Calculated properties

1. La2Nb2O7 (space group Fd-3m): r²SCAN incompressibility 180 GPa
2. KFe<sub>2</sub>Ti<sub>4</sub>O<sub>11</sub>(OH) (space group #12): r2SCAN+U incompressibility 102 GPa
3. Pd2TiIn (space group Fm-3m): r²SCAN incompressibility 158 GPa
4. DyV8O12 (space group I41/amd): r2SCAN+U incompressibility 186 GPa
5. Cu<sub>3</sub>AsTe<sub>4</sub> (space group #8): r2SCAN+rVV10 incompressibility 48 GPa
6. caesium cyanide (space group #160): r²SCAN incompressibility 16 GPa
7. Li<sub>2</sub>TcI<sub>6</sub> (space group #162): r²SCAN incompressibility 20 GPa
8. Ni3CuGe3Si (space group Pm): r2SCAN+rVV10 incompressibility 140 GPa
9. Li<sub>2</sub>Co<sub>2</sub>Rh<sub>2</sub>Ga<sub>5</sub> (space group #166): r²SCAN incompressibility 111 GPa
10. Sb<sub>2</sub>Po<sub>2</sub>Te (space group #166): r2SCAN+rVV10 incompressibility 36 GPa
11. Mn<sub>2</sub>Si<sub>3</sub>O<sub>8</sub> (space group #81): r²SCAN incompressibility 51 GPa
12. Mn5Ga2 (space group I4/mmm): PBEsol incompressibility 174 GPa
13. TiMoO4F2 (space group P21/m): r2SCAN+rVV10 incompressibility 60 GPa
14. ordered PbZr<sub>0.5</sub>Ti<sub>0.5</sub>O<sub>3</sub> (space group #99): r²SCAN incompressibility 108 GPa; vs experimental value: PbZr0.5Ti0.5O3 (alloy): bulk modulus 76 GPa (ceramic, sample possibly porous)
15. MoCrB<sub>2</sub> (space group #109): r²SCAN incompressibility 264 GPa
16. silicon(IV) fluoride (space group #60): r²SCAN incompressibility 8 GPa
17. BaMgGe (space group #129): r²SCAN incompressibility 35 GPa
18. copper trifluoride (space group #167): r2SCAN+U+rVV10 incompressibility 62 GPa
19. ScTi<sub>9</sub>Te<sub>12</sub> (space group #12): PBEsol incompressibility 71 GPa
20. Ti2Co3RhIn2 (space group Pn-3m): PBEsol incompressibility 183 GPa
21. Co<sub>2</sub>PtCu<sub>2</sub> (space group #123): r²SCAN incompressibility 199 GPa
22. ZrRh<sub>4</sub>Ir (space group #65): r²SCAN incompressibility 254 GPa
23. NbMn<sub>5</sub>Ru<sub>4</sub> (space group #65): r²SCAN incompressibility 170 GPa
24. Ba<sub>3</sub>Zr<sub>2</sub>S<sub>7</sub> (space group #136): r2SCAN+rVV10 incompressibility 66 GPa
25. RaSiF6 (space group F-43m): r²SCAN incompressibility 31 GPa
26. Ag<sub>2</sub>GeMo<sub>2</sub>S<sub>3</sub> (space group #6): r2SCAN+rVV10 incompressibility 101 GPa
27. ZnAlSbSe (space group #160): r2SCAN+rVV10 incompressibility 58 GPa
28. Co2TaGe (space group P63/mmc): r²SCAN incompressibility 209 GPa
29. cubic boron monoarsenide: r²SCAN incompressibility 141 GPa; vs experimental value: bulk modulus 148 GPa (cubic)
30. Co3Si5 (space group R-3m): r²SCAN incompressibility 212 GPa
31. KSr5Ti4V2N12 (space group P4mm): r²SCAN incompressibility 124 GPa
32. Ir<sub>2</sub>Si<sub>3</sub>S<sub>3</sub> (space group #148): r²SCAN incompressibility 148 GPa